Computed values

* the aqueous oxidation of the Ge-Ge bond of GeH3-GeH3 (a cluster model of germanium) by peracetic acid with HF, 3 further explicit waters, etchant at 1 mol/L, its parts already together, one-step oxidation: ωB97M-V/SMD//B3LYP-D4 (remark: this method missed its lab check; B3LYP-D4 and ωB97M-V disagree, so the saddle may be misplaced; probably too high, as this functional overestimates saddles with a long O-O bond; ωB97M-V's barriers for Ge and SiGe are far above those from measured etch rates) maximum Gibbs energy rise from the reactants or any minimum to a later transition state at 25 °C 160.0 kJ/mol, log10 k (Eyring, per bond, k in s⁻¹, 25 °C, 1 M preassociated etchant) -15.2
* Ni3Sn4 (space group C2/m, monoclinic), Ni3Sn4-type structure, axes b < c < a, β = 105°, in shear on (100) along [010], other stresses relaxed: r2SCAN lowest Christoffel eigenvalue ρv² over all propagation directions at 24.5% shear strain 2.1 GPa
* α-Ga2O3 (R-3c) with Hf on 1.56% of the Ga sites (6.5×10²⁰ cm⁻³), periodic array of neutral dopants, at the undoped r2SCAN lattice, no spin-orbit coupling: r2SCAN (remark: not checked against measurements) change in VBM energy due to doping, with the host atom cores as reference -0.028 eV, Bloch character retained by the valence band edge 97 %, Hf character of the VBM 0.0 %, CBM shift upon doping, with host-core alignment 0.021 eV, spectral weight PKm(k) of the conduction band edge state 99 %, Hf share of the CB edge 0.3 %
* amorphous InGaZnO4 with 6.9 OH per nm², adsorbed product of the step O-H* + O-GaMe2* → (O)2GaMe* + CH4 (earlier: GaMe3 binds at O-H and loses Me as CH4), coverage 0.86 per nm²: r2SCAN on r2SCAN+rVV10 geometries (remark: one small patch, and a learned potential made the glass; the surface is metastable, as it has a lower form; the product may have lower forms) adsorption-induced vacuum level shift ΔE_vac (relative to the surface without adsorbate) 0.37 eV
* a-InGaO (In:Ga = 2:1), In atom (bonded to 5 O; to 6 O without the defect; 2.24 Å from the defect) at an O vacancy (charge 0; the missing O was bonded to 3 In; nearest metals In at 1.7 Å, In at 2.0 Å, In at 2.2 Å, In at 3.2 Å and In at 3.3 Å): r2SCAN (remark: not checked against measurements; a learned potential made the glass; with the core hole its sign may differ) initial-state In 1s core-level shift (CLS) from the mean In binding energy in the defect-free film 0.61 eV, change in the atom's initial-state In 1s binding energy on introducing the defect 0.48 eV
* 4H-SiC (space group P63mc), Al on Si's site next to Cl on C's site, in its lowest form at each charge: HSE06 (remark: not checked against measurements) formation energy change ΔE_form at the VBM for defect charge +1 and a -1.5% hydrostatic change in cell volume 301 meV, formation energy change ΔE_form at the VBM for defect charge +1 and a +1.5% hydrostatic change in cell volume -297 meV, strain-induced shift in formation energy under -2% in-plane biaxial strain on (001), q = +1, EF = E_VBM 894 meV, strain-induced shift in formation energy under +2% in-plane biaxial strain on (001), q = +1, EF = E_VBM -749 meV, change in defect formation energy at -1% strain under uniaxial stress along [100] for charge state +1, most favorable orientation, Fermi level at the VBM 213 meV, change in defect formation energy at +1% strain under uniaxial stress along [100] for charge state +1, most favorable orientation, Fermi level at the VBM -141 meV
* amorphous oxide with a metal composition of In:Ga:Zn = 2:1:3, Zn atom (neighbours O at 1.98, 2.02, 2.05 and 2.36 Å; H at 1.72 Å; nearest metal Zn at 2.93 Å; 1.72 Å from the defect) at two interstitial H from a split H2 (charge 0; as one H on metal and a hydroxyl; the metals nearest to either H are Zn at 1.7 Å, Zn at 1.8 Å, Zn at 2.2 Å, In at 2.6 Å and In at 2.8 Å): r2SCAN (remark: not checked against measurements; a learned potential made the glass; with the core hole its sign may differ) initial-state Zn 1s core-level shift (CLS) from the mean Zn binding energy in the defect-free film 0.28 eV, change in the atom's initial-state Zn 1s binding energy on introducing the defect 0.03 eV
* a-InZnO (In:Zn = 2:1), O atom (neighbours In at 2.07 Å (which has 5 O), In at 2.19 Å (6 O), In at 2.29 Å (6 O), In at 2.40 Å (6 O)), undefected host, quenched structure no. 5, broadening width 1 eV, energies corrected to reproduce the experimental peak in ZnO: r2SCAN with a full core hole (remark: not checked against measurements; a learned potential made the glass) O K-edge absorption cross section at the 1st of 2 peaks 0.76 Mb, cross section at the 2nd of 2 maxima in the O K-edge NEXAFS 0.96 Mb
* SiH adsorbed on Si-terminated Mo3Si(110) precovered with 8.9 C per nm², 1.35 nm² cell: rev-vdW-DF2 (remark: this method missed its lab check on clean surfaces; the surface itself rearranges; the layer rearranges into a higher form than its reference, and a lower one may exist; an adsorbed state may be short-lived; may include a further rebuilding of the surface) weakening of adsorption relative to the clean surface (positive if weaker) 0.69 eV
* VSi2 (space group P6222), free-standing 1.13 nm thick (10-10) film, 17 atomic layers, both faces Si-terminated and cut 0.64 Å above the next Si layer, 300 K, current along [1-210]: RPBE on rescaled r2SCAN geometries (remark: not checked against measurements; functionals differ widely on its moments) ballistic conductance per unit width 4.03 G₀/nm, specific ballistic conductance Gb/A 0.272 ×10¹⁵ S/m², ballistic conductance per unit area normalised by its bulk value 0.654, conductivity relative to bulk at the same constant relaxation time 0.552, percentage of ballistic conductance carried by majority-spin electrons 50 %
* interstitial O atom in the vicinity of the a-Al2O3/a-In3GaZn2O8 interface, 2.5 Å into the amorphous In3GaZn2O8 from interface 2, bonded to 1 Ga + 2 In + 1 Zn at charge +1, bonded to 3 In + 1 Zn at charge -2, Fermi level at the VBM of amorphous In3GaZn2O8, against O2 molecules: HISS (remark: one site in one model; not converged with the cell's size; not checked against measurements) formation energy for a defect charge of -1 4.11 eV
* amorphous oxide with a metal composition of In:Ga:Zn = 3:2:1, O atom (bonded to 3 In; 2.94 Å from the defect) at an O vacancy holding one H (charge +1; as H on metal; the missing O was bonded to 2 In, 1 Ga and 1 Zn; nearest metals Ga at 1.8 Å, Zn at 2.1 Å, In at 2.2 Å, In at 2.5 Å and In at 3.4 Å): LAK on r2SCAN geometries (remark: such values missed their lab check; a learned potential made the glass) C_Q(¹⁷O) 4.10 MHz
* amorphous HfO2 with 6.7 F per nm², Si atom (bonded to H and 3 C) of intact adsorbed SiHMe3, coverage 0.84 per nm²: HSE06 ΔSCF on r2SCAN+rVV10 geometries (remark: its lab check passed, but had no case like this; one small patch, and a learned potential made the glass; the surface is metastable, as it has a lower form) Si 2p3/2 core ionization energy (relative to the vacuum level of the surface with no adsorbate, calibrated using one experimental peak) 106.42 eV
* α-cristobalite SiO2(101) with 4.9 single silanols per nm², C atom (in C8H24GeO2SbSi2; bonded to 3 H and Si; one of 6 alike) of the adsorbed product of the step O-Ge(OMe)3* + Sb(SiMe3)3 → O-Ge(OMe)2(Sb(SiMe3)2)* + SiMe3(OMe) (earlier: Ge(OMe)4 binds at O-H and loses OMe as MeOH), coverage 0.61 per nm²: PBEsol ΔSCF on r2SCAN+rVV10 geometries (remark: not checked against measurements; the product may have lower forms; less sure, as electrons probably drifted into a level that the hole pulls down) core-level C 1s binding-energy shift (relative to C bonded to 3 H and Si in gaseous Sb(SiMe3)3) 0.15 eV
* Si0.5Ge0.5(100) with OH bonded to each dimer's Si and H bonded to its Ge, alternating from side to side along the dimer row, band of the Ge-H stretch of GeH bonded to three Si (one mode per cell) at the reacting site before the step O-H* + MoO2Cl2 → O-MoO2Cl* + HCl, simulation cell of 1.2 nm²: r2SCAN+rVV10 (remark: not checked against measurements; one random arrangement of the alloy) infrared intensity per cell for polarization perpendicular to the surface 42 km/mol
* a-InGaO (In:Ga = 1:5), Ga atom (neighbours O at 1.81, 1.83, 1.88 and 2.07 Å; nearest metal Ga at 2.84 Å; 2.88 Å from the defect) at an O vacancy (charge +2; the missing O was bonded to 1 In and 2 Ga; nearest metals In at 2.3 Å, Ga at 2.5 Å, Ga at 2.9 Å, Ga at 3.1 Å and Ga at 3.3 Å): HSE06 ΔSCF on r2SCAN geometries (remark: not checked against measurements; a learned potential made the glass; includes a lasting rearrangement of the glass; without the cell's charged background, about 0.2 eV higher per unit of positive charge) Ga 2p core-level shift (CLS) from the mean Ga binding energy in the pristine film 0.93 eV
* cubic La2O3 (space group Ia-3), interstitial Pd, in the growth that favours it most, with chemical potentials relative to the elements of 0 eV for Pd: r2SCAN with HSE06 band edges (remark: a lower state may be missing; an unsure finite-size correction; not checked against measurements) defect formation energy of the +4 charge state for EF at the valence band edge -3.99 eV
* bare Ta(110) substrate, ordered monolayer of the carboxylic acid C12H24O2 (R-COOH → RCOO* + ½ H2, R = undecyl), Γ = 4.35 molecules nm⁻², 1/cell: rev-vdW-DF2 (remark: not checked against measurements; a carboxylate has bent over, and binds through its carbon too) ΔE_rxn per molecule (vs uncoated surface + gas, negative if favourable) -4.15 eV, reaction energy per unit area relative to the uncoated surface and gas-phase molecules (negative = favorable) -18.0 eV/nm²
* short-circuited Ru(0001)/ZrO2(111)/Ru(0001) capacitor with a polar Pca2_1 film, 6 cation planes thick, hcp Ru strained to fit the film, abrupt single-domain model, polarization counted from cubic fluorite, with 1/2 O added and 1/2 H added for each outermost cation at its top interface, polarized away from the top interface, at the interface that the polarization points away from: r2SCAN+rVV10 (remark: not checked against measurements) areal density of contacts between hydrogen in the film and ruthenium in the electrode 6.6 per nm², minimum H(film)–Ru(electrode) interatomic distance d_min 1.81 angstrom, mean interfacial bond length between film H and electrode Ru 1.86 angstrom, areal density of contacts between oxygen in the film and ruthenium in the electrode 17.5 per nm², minimum O(film)–Ru(electrode) interatomic distance d_min 2.01 angstrom, mean interfacial bond length between film O and electrode Ru 2.17 angstrom
* amorphous oxide with a metal composition of In:Ga:Zn = 3:1:1, O atom (bonded to 1 In and 2 Zn at 1.96 to 2.01 Å), quenched, defect-free, sample ID 7: LAK on r2SCAN geometries (remark: such values missed their lab check; a learned potential made the glass) C_Q(¹⁷O) 5.07 MHz
* a-InGaO (In:Ga = 1:1), In atom (neighbours O at 2.09, 2.11, 2.11 and 2.14 Å; H at 1.99 Å; nearest metal In at 3.14 Å; 1.99 Å from the defect) at an O vacancy holding one H (charge 0; as H on metal; the missing O was bonded to 1 In and 2 Ga; nearest metals In at 2.1 Å, Ga at 2.1 Å, Ga at 2.2 Å, Ga at 3.1 Å and In at 3.4 Å): r2SCAN (remark: not checked against measurements; a learned potential made the glass; this method's Ga and In couplings were 30 to 70% too small in two measured radicals; the isotropic part lacks core polarization; this form is never the stable one in HSE06) ¹¹⁵In hyperfine tensor average (Axx + Ayy + Azz)/3 102 MHz, principal ¹¹⁵In hyperfine coupling constant of least magnitude 95.0 MHz, principal ¹¹⁵In hyperfine coupling constant of intermediate magnitude 96.0 MHz, largest-magnitude eigenvalue of the In-115 hyperfine matrix 115 MHz
* reaction AlH(CH3)2* → Al(CH3)2* + H* on Al/Sc-terminated Al3Sc(111) precovered with 2.5 (MeCp) per nm², A = 2.03 nm²: optB88-vdW//rev-vdW-DF2 (remark: this method puts whole depositions too far uphill; the surface itself rearranges; the layer rearranges into a higher form than its reference, and a lower one may exist; may include a further rebuilding of the surface) ΔE of reaction with adsorbates at infinite separation -0.11 eV
* beta-Si3N4 (space group P63/m), Ge on Si's site next to Hf on Si's site, net spin 1 μB at charge -1 and 0 μB at charge -2, in a metastable form at charge -1: DD-r2SCAN (remark: it has rearranged away from the named sites; one charge is never the lowest (negative U); such values missed their lab check) E(q = -1, Req of q = -2) − E(q = -1, Req of q = -1) 1.57 eV, E(q = -2, Req of q = -1) − E(q = -2, Req of q = -2) 1.40 eV
* Ge(111) with one H bonded to every outermost Ge atom, etch step (*Ge)GeH2F + H(g) → *Ge• + GeH3F(g) (H• breaking the last Ge-Ge back bond), cell area 1.25 nm²: transition-state theory on rev-vdW-DF2//r2SCAN+rVV10 (remark: r2SCAN+rVV10 missed its lab check on barriers; semilocal DFT tends to lower or remove radicals' barriers) lg(r/s⁻¹) per free surface site at 25 °C, starting from the gas at a pressure of 1 Torr 5.5, lg(r/s⁻¹) per free surface site at 250 °C, starting from the gas at a pressure of 1 Torr 5.4, lg(r/s⁻¹) per free surface site at 600 °C, starting from the gas at a pressure of 1 Torr 5.4
* Nb_2 cluster on α-Al2O3(0001) hydroxylated with 15.3 bridging OH per nm², lowest-lying isomer found, unreacted with the support: rev-vdW-DF2 (remark: the same calculation in r2SCAN+rVV10 missed its lab check; may include a change of the surface itself; rests on an intact structure that is metastable against reacting with the surface) energy gain per atom on clustering of isolated adatoms (positive if clustering is favorable) 1.98 eV, reaction energy for cluster(N) → cluster(N−1) + isolated adatom, all adsorbed 3.96 eV, excess energy per atom relative to the bulk metal 3.89 eV
* gaseous NbCl5(NHMe2)⁺, doublet, in loosely held pieces, cation of: pentachloro(dimethylamine)niobium: ωB97X-D3(BJ) shortest Nb–Cl distance 2.220 angstrom, r(Nb-N) 4.613 angstrom
* Mo(110), with half a layer of O in threefold hollows (2×1), C atom (bonded to 3 H and C; one of 3 alike) of intact adsorbed tBuCOOH, coverage 0.89 per nm²: r2SCAN ΔSCF on r2SCAN+rVV10 geometries (remark: not checked against measurements) initial-state part of the C 1s shift (relative to C bonded to 3 H and C in gaseous tBuCOOH, a mean over 3 such atoms, after adding the adsorbate-free surface's work function) 0.99 eV
* the gas-phase ligand exchange SiHCl3 + SiH4 → SiH2Cl2 + SiH3Cl: PW6B95-D3(BJ)//ωB97X-D3(BJ) (remark: not checked against measurements) 298 K activation enthalpy for the singlet channel measured from the separated-reactant asymptote 177.2 kJ/mol
* Cu (space group Fm-3m, cubic), (111) cleavage through a layer of substitutional Ag on Cu sites, 18.09 Ag atoms/nm² (1 per primitive in-plane cell), charge-neutral supercell, cleaved between atomic layers 2.06 Å apart: r2SCAN (remark: not checked against measurements) change in rigid work of separation per Ag atom relative to the pure crystal -0.36 eV, peak tensile stress in unrelaxed cleavage 14.4 GPa, relative change in peak traction with respect to the pure crystal -34.9 %
* hydroxyl-covered monoclinic ZrO2(-111) with a bridging OH density of 4.5 × 10¹⁴ cm⁻², surface O atom (bonded to Zr, and to Hf of the adsorbate; 0.7 Å above the adsorbate-free surface's top heavy atom; one of 2 alike) beside the adsorbed product of the step O-H* + O-HfCl3* → (O)2HfCl2* + HCl (earlier: HfCl4 binds at O-H and loses Cl as HCl), areal coverage of 0.75 per square nanometer: PBEsol ΔSCF on r2SCAN+rVV10 geometries (remark: its lab check passed, but had no case like this; the product may have lower forms) O 1s core ionization energy (relative to the vacuum level of the surface with no adsorbate, calibrated using one experimental peak) 533.48 eV, O 1s binding energy shift relative to the substrate peak -1.35 eV
* amorphous Ga-Zn oxide (Ga:Zn = 2:1), Zn atom (bonded to 4 O; 3.50 Å from the defect) at an O vacancy holding one H (charge -1; as H on metal; the missing O was bonded to 2 Ga and 2 Zn; nearest metals Ga at 1.6 Å, Ga at 2.1 Å, Zn at 2.4 Å, Zn at 3.3 Å and Zn at 3.4 Å): r2SCAN (remark: not checked against measurements; a learned potential made the glass; metals trap two of the electrons; includes a lasting rearrangement of the glass; without the cell's charged background, about 0.2 eV higher per unit of positive charge; with the core hole its sign may differ) initial-state Zn 1s core-level shift (CLS) from the mean Zn binding energy in the defect-free film 0.06 eV, change in the atom's initial-state Zn 1s binding energy on introducing the defect -0.34 eV
* NH3-assisted Si(NH2)F2-NHSiH3 + H2O reaction (aqueous Si–N cleavage, silicon nitride cluster model), 1 M etchant, 3 more waters treated explicitly, associative channel: r2SCAN-D4/SMD//B3LYP-D4 (remark: this method missed its lab check) Int3 adduct free energy vs. free reactants (25 °C) -11.3 kJ/mol, ΔG_IM4 relative to the sum of the isolated reactants (adduct, T = 25 °C) -17.1 kJ/mol, Gibbs free energy of the fifth intermediate (adduct) relative to the separated reactants at 25 °C -36.8 kJ/mol, G_rel of the 6th TS (Si–N bond scission, T = 25 °C, zero at separated reactants) -21.6 kJ/mol, relative free energy of the product complex (PC) at 25 °C, with the sum of the isolated reactants set to zero -53.2 kJ/mol